Formula	Case	Theory	Remark	Result
Si₃₆N₂₂C₂₈H₅₄ model of a-SiCN:H at 39 at% H	reaction Si-C + HBr → Si-Br + H-C of one molecule with one Si-C bond, at one 1.87 Å bond picked for a low product, with the attacked Si bonded to 1 H, 1 N and 2 C, and the leaving C to 4 Si at angles of 104°, 108° and 129° to the bond, with the molecule beside it, before it reacts	r2SCAN+rVV10	the glass is a bond-switching model	distance from the attacked Si to the leaving C 1.86 Å; distance from the attacked Si to the molecule's Br 6.90 Å; distance from the molecule's Br to the transferred H 1.43 Å; distance from the leaving C to the transferred H 7.23 Å
Si₃₂C₁₆O₄₈H₃₂ supercell representing OSG (SiCOH) with one CH₂ bridge per three oxygen bridges	reaction Si-C + HCl → Si-Cl + H-C of one molecule with one Si-C bond, at one 1.9 Å bond picked for a low product, with the attacked Si bonded to 1 O and 3 C, and the leaving C to 2 H and 2 Si at angles of 108°, 109° and 117° to the bond, with the molecule beside it, before it reacts	r2SCAN+rVV10	the glass is a bond-switching model	distance from the attacked Si to the leaving C 1.89 Å; distance from the attacked Si to the molecule's Cl 4.94 Å; distance from the molecule's Cl to the transferred H 1.31 Å; distance from the leaving C to the transferred H 4.39 Å
SiCO glass without hydrogen (carbon content 9 at.%, represented by Si₄₂C₁₀O₆₄)	reaction Si-C + H2O → Si-OH + H-C of one molecule with one Si-C bond, at one 1.89 Å bond picked as typical, with the attacked Si bonded to 2 O and 2 C, and the leaving C to 4 Si at angles of 84°, 103° and 112° to the bond, with the molecule beside it, before it reacts	r2SCAN+rVV10	the glass is a bond-switching model	distance from the attacked Si to the leaving C 1.87 Å; distance from the attacked Si to the molecule's O 3.44 Å; distance from the molecule's O to the transferred H 0.97 Å; distance from the leaving C to the transferred H 4.27 Å
porous OSG (SiCOH) with CH3/Si = 2/3 (Si₂₇C₁₈O₄₅H₅₄ cell)	reaction Si-CH3 + HF → Si-F + CH4 of one molecule with one Si-CH3 bond, at one 1.84 Å bond picked for a low product, with the attacked Si bonded to 3 O and 1 C, and the leaving C to 3 H and 1 Si at angles of 109°, 111° and 113° to the bond, with the molecule beside it, before it reacts	r2SCAN+rVV10	the glass is a bond-switching model	distance from the attacked Si to the leaving C 1.84 Å; distance from the attacked Si to the molecule's F 3.37 Å; distance from the molecule's F to the transferred H 0.96 Å; distance from the leaving C to the transferred H 3.75 Å
amorphous Si₄₀C₄₄H₆₀ (SiC:H, [H] = 42 at.%)	reaction Si-CH3 + HCl → Si-Cl + CH4 of one molecule with one Si-CH3 bond, at one 1.87 Å bond picked for a low transition state, with the attacked Si bonded to 1 H and 3 C, and the leaving C to 3 H and 1 Si at angles of 107°, 112° and 114° to the bond, with the molecule beside it, before it reacts	r2SCAN+rVV10	the glass is a bond-switching model	distance from the attacked Si to the leaving C 1.88 Å; distance from the attacked Si to the molecule's Cl 3.36 Å; distance from the molecule's Cl to the transferred H 1.28 Å; distance from the leaving C to the transferred H 2.77 Å
amorphous SiBCN with 8% H (modelled as Si28B24N54C8H10)	reaction Si-C + H2O → Si-OH + H-C of one molecule with one Si-C bond, at one 1.9 Å bond picked as typical, with the attacked Si bonded to 2 N and 2 C, and the leaving C to 2 B and 2 Si at angles of 95°, 115° and 130° to the bond, in the product	r2SCAN+rVV10	the glass is a bond-switching model; other bonds change too; the attacked bond doesn't fully break	distance from the attacked Si to the leaving C 2.17 Å; distance from the attacked Si to the molecule's O 1.86 Å; distance from the molecule's O to the transferred H 2.48 Å; distance from the leaving C to the transferred H 1.13 Å
non-crystalline SiOCN with 11 atom % H (represented by Si₄₀O₄₀N₁₈C₁₀H₁₄)	reaction Si-C + NH3 → Si-NH2 + H-C of one molecule with one Si-C bond, post-reaction structure, single representative site, starting from Si-C length 1.84 Å, attacked Si coordination 1 O + 3 C, leaving C coordination 2 H + 2 Si, angles at C of 105, 109 and 114 deg to the bond	r2SCAN+rVV10	the glass is a bond-switching model	distance from the attacked Si to the leaving C 3.35 Å; distance from the attacked Si to the molecule's N 1.70 Å; distance from the molecule's N to the transferred H 2.59 Å; distance from the leaving C to the transferred H 1.09 Å
Si₄₆N₃₂C₂₆H₂₈ model of a-SiCN:H at 21 at% H	reaction Si-C + HF → Si-F + H-C of one molecule with one Si-C bond, at one 1.96 Å bond picked for a low transition state, with the attacked Si bonded to 1 N and 3 C, and the leaving C to 4 Si at angles of 85°, 110° and 132° to the bond, in the product	r2SCAN+rVV10	the glass is a bond-switching model	distance from the attacked Si to the leaving C 3.10 Å; distance from the attacked Si to the molecule's F 1.67 Å; distance from the molecule's F to the transferred H 1.68 Å; distance from the leaving C to the transferred H 1.08 Å